r2SCAN meta-GGA run on iron telluride (Fe3Te) in Pmmn finished: shear modulus G = 24 GPa, Young's modulus of elasticity = 60 GPa
r2SCAN+rVV10 run on magnesium indium aluminum telluride (MgInAlTe4) in I-4 finished: shear modulus G = 16 GPa, Young's modulus of elasticity = 41 GPa
r2SCAN+rVV10 run on SrIn2AsP in P2_1/m finished: shear modulus G = 29 GPa, Young's modulus of elasticity = 73 GPa
r2SCAN meta-GGA run on RhPTe in Pbca finished: shear modulus G = 86 GPa, Young's modulus of elasticity = 211 GPa
DFT (PBEsol) run on magnesium rhodium boride (Mg2Rh2B) in I4/mmm finished: shear modulus G = 77 GPa, Young's modulus of elasticity = 197 GPa
r2SCAN meta-GGA run on Li-Pd-Tl compound Li3Pd2Tl4 in P-3m1 finished: shear modulus G = 17 GPa, Young's modulus of elasticity = 46 GPa
r2SCAN+rVV10 run on magnesium lead arsenide (Mg2PbAs2) in P6_3/mmc finished: shear modulus G = 23 GPa, Young's modulus of elasticity = 60 GPa
r2SCAN+rVV10 run on LiMg4Pd4GeSb3 in R3m finished: shear modulus G = 35 GPa, Young's modulus of elasticity = 93 GPa
r2SCAN meta-GGA run on ZrGeO4 in I41/amd finished: shear modulus G = 89 GPa, Young's modulus of elasticity = 235 GPa
DFT (PBEsol) run on Ba-Cu-Zn compound BaCuZn2 in R-3m finished: shear modulus G = 14 GPa, Young's modulus of elasticity = 37 GPa
DFT (PBEsol) run on Y6Al2O in Fm-3m finished: shear modulus G = 42 GPa, Young's modulus of elasticity = 105 GPa
r2SCAN meta-GGA run on V2CAs in P63/mmc finished: shear modulus G = 130 GPa, Young's modulus of elasticity = 324 GPa
r2SCAN+rVV10 run on BaSr2CaSnSeS4 in P1 finished: shear modulus G = 28 GPa, Young's modulus of elasticity = 70 GPa
r2SCAN+U run on brannerite-type CdV2O6 in C2/m finished: shear modulus G = 46 GPa, Young's modulus of elasticity = 116 GPa
r2SCAN meta-GGA run on Ag-Zn-Al compound Ag3Zn5Al3 in P3m1 finished: shear modulus G = 40 GPa, Young's modulus of elasticity = 106 GPa
r2SCAN meta-GGA run on ordered Na0.5Li1.5BeF4 in Pmma finished: shear modulus G = 26 GPa, Young's modulus of elasticity = 67 GPa